Within rev-vdW-DF2, the band of the torsion of CH3 bonded to Si (mixed with the skeletal bend at Si bonded to three C and O; 2 modes per cell) at the reacting site after the step O-H* + SiMe3(NMe2) → O-SiMe3* + HNMe2 on OH/4H-SiC(0001) (1 ML, Si on-top sites) (cell area 1.0 nm²) (remark: an idealized termination; the product may have lower forms; less sure, as it couples to atoms that were held) is found to have a harmonic vibrational frequency (intensity-weighted average) of 296 cm^-1.
The oxygen–oxygen complex (O$_{\mathrm{i}}$–O$_{\mathrm{i}}$) in cubic Y$_{2}$O$_{3}$ in No. 206 (charge -2, C1 symmetry, local vibrational mode: the 3rd highest of 4) was studied in PBEsol at r²SCAN's lattice (remark: its lab check passed, but had no case like this; may lie within the host's longitudinal optical band), where its vibrational frequency in the harmonic approximation equals 617 cm^-1.
Within HSE06 at r²SCAN's lattice, the fluorine–fluorine complex (F$_{\mathrm{i}}$–F$_{\mathrm{i}}$) in wurtzite GaN in No. 186 (charge -1, Cs symmetry, local vibrational mode: the highest of 4 found about its light atoms, in a phonon gap) (remark: its lab check passed, but had no case like this) is found to have a vibrational frequency in the harmonic approximation of 494 cm^-1.
The band of the bend of GeH bonded to three Si (4 modes per cell) at the reacting site before the step H* + H* → H2(g) (at two neighbouring top atoms (Ge-H and Ge-H)) on H-covered Si(111) (1.2 nm² cell) was studied in DFT-PBEsol, where its harmonic vibrational frequency (intensity-weighted average) equals 549 cm^-1.
Within r²SCAN+rVV10, the band of the wag of CH2 bonded to C and Ru (one mode per cell) at the reacting site after the step Pt(MeCp)Me3 → C9H15Pt* + H* (Pt(MeCp)Me3 dissociates at a C-H bond of the ring's methyl) on pristine Ru(0001) slab (cell area 1.0 nm²) (remark: such values missed their lab check in r2SCAN+rVV10; the product may have lower forms) is found to have a vibrational frequency in the harmonic approximation of 930 cm^-1 and a harmonic frequency of the deuterated isotopologue (D replacing H) of 741 cm^-1.
The band of the O-H stretch of hydrogen-bonded OH bonded to Si (the higher in wavenumber of 2 such; one mode per cell) at the reacting site after the step (O)2Hf(NEtMe)2* + H2O → (O)2Hf(NEtMe)(OH)* + HNEtMe (earlier: Hf(NEtMe)4 binds at O-H and loses NEtMe as HNEtMe, then the grafted group loses NEtMe as HNEtMe to another O-H) on a-SiO$_{2}$ (4.1 OH/nm²) (cell area 1.5 nm²) was studied in r²SCAN+rVV10 (remark: such values missed their lab check in r2SCAN+rVV10; one small patch, and a learned potential made the glass; the product may have lower forms), where its vibrational frequency in the harmonic approximation equals 3505 cm^-1 and its harmonic frequency of the deuterated isotopologue (D replacing H) equals 2561 cm^-1.
The band of the rock of CH3 bonded to Si (mixed with the rock of CH3 bonded to Mo and Si; the higher in wavenumber of 2 such; one mode per cell) at the reacting site before the step F* + SiMe3* → SiMe3F (earlier: SiMe3F dissociates at its bond to F) on bare Mo(110) (1.1 nm² cell) was studied in rev-vdW-DF2 (remark: such values missed their lab check in r2SCAN+rVV10), where its vibrational frequency in the harmonic approximation equals 800 cm^-1.
The band of the symmetric Hf-O stretch of OH bonded to two Hf (mixed with the bend of OH bonded to two Hf; one mode per cell) at the reacting site after the step OH* + MeSO3H → O3SMe* + H2O on HfO$_{2}$($\bar{1}$11) (monoclinic, hydroxylated, terminal OH 2.3/nm², bridging OH 2.3/nm²) (cell area 1.3 nm²) was studied in DFT-PBEsol (remark: such values missed their lab check in r2SCAN+rVV10; the product may have lower forms; less sure, as it couples to atoms that were held), where its vibrational frequency in the harmonic approximation equals 451 cm^-1.
Within rev-vdW-DF2, the band of the symmetric N-H stretch of NH2 bonded to Si (one mode per cell) at the reacting site after the step Ru(dmbd)(CO)3 → Ru(dmbd)(CO)2* + CO (dmbd = 2,3-dimethylbutadiene) on (0001) face of beta-Si$_{3}$N$_{4}$ carrying 6.0 NH$_{2}$ sites and 6.0 NH sites per nm² (cell area 1.5 nm²) (remark: such values missed their lab check in r2SCAN+rVV10; the product may have lower forms) is found to have a vibrational frequency in the harmonic approximation of 3370 cm^-1.
Within DFT-PBEsol, the band of the scissor of CH2 bonded to C and Zn (one mode per cell) at the reacting site after the step O-SiMe3* + ZnEt2 → O-ZnEt* + SiMe3Et (earlier: SiMe3(NMe2) binds at O-H and loses NMe2 as HNMe2) on OH-terminated α-Al$_{2}$O$_{3}$(0001) with 15.3 bridging OH nm⁻² (cell area 1.4 nm²) (remark: such values missed their lab check in r2SCAN+rVV10; another conformer than in r2SCAN+rVV10; the product may have lower forms) is found to have a vibrational frequency in the harmonic approximation of 1387 cm^-1.
Within rev-vdW-DF2, the band of the bend of GeH bonded to three Ge (mixed with the Ge-B stretch of BH2 bonded to Ge; 7 modes per cell) at the reacting site after the step BH3(g) → BH2* + H* (at two bonded surface atoms (bare Ge and bare Ge)) on H/Ge(110) (H-capped everywhere but the reacting site) (cell area 1.4 nm²) (remark: the product may have lower forms) is found to have a harmonic vibrational frequency (intensity-weighted average) of 545 cm^-1.
Within r²SCAN+rVV10, the band of the bend of CH bonded to two C and Rh (mixed with the C-C stretch of CH bonded to two C and Rh; the 3rd highest in wavenumber of 6 such; 2 modes per cell) at the reacting site before the step C5H5* + H* → CpH (earlier: CpH dissociates at a bond to H) on bare Rh(111) (1.0 nm² cell) (remark: such values missed their lab check in r2SCAN+rVV10) is found to have a harmonic vibrational frequency (intensity-weighted average) of 1053 cm^-1.